{"formula": "AlInN2", "sg": "P-4m2", "xc": "PBEsol+D3", "average volume per atom [Å^3/atom]": 13}
{"formula": "Ge2Sb2Se3S2", "sg": "Cm", "xc": "DFT (LDA)", "average volume per atom [Å^3/atom]": 24}
{"formula": "HfTiO4", "sg": "C2/m", "xc": "CHGNet 0.3.0+D3(BJ) (machine-learned potential)", "average volume per atom [Å^3/atom]": 13}
{"formula": "BeBrCl", "sg": "Ima2", "xc": "PBEsol+D3", "average volume per atom [Å^3/atom]": 23}
{"formula": "Sc2GaAl3N6", "sg": "C2/m", "xc": "DFT (PBEsol)", "average volume per atom [Å^3/atom]": 9}
{"formula": "Pb3S2Se", "sg": "I4/mmm", "xc": "PET-OMat-S (machine-learned potential)", "average volume per atom [Å^3/atom]": 28}
{"formula": "Li7Mg", "sg": "Im-3m", "xc": "DFT (PBEsol)", "average volume per atom [Å^3/atom]": 20}
{"formula": "Na2PbO2", "sg": "P212121", "xc": "DFT (PBEsol)", "average volume per atom [Å^3/atom]": 17}
{"formula": "PtNiGe2", "sg": "Pmn21", "xc": "CHGNet 0.3.0 (machine-learned potential)", "remark": "doubtful: it relaxed to a cell whose proportions differ from the given one's by over 8%", "average volume per atom [Å^3/atom]": 16}
{"formula": "Na4TlF4Br", "sg": "C2/m", "xc": "DFT (PBEsol)", "average volume per atom [Å^3/atom]": 16}
{"formula": "NbWO4", "sg": "P-421m", "xc": "DFT (PBEsol)", "average volume per atom [Å^3/atom]": 11}
{"formula": "WSSe", "sg": "P-6m2", "xc": "rVV10", "average volume per atom [Å^3/atom]": 20}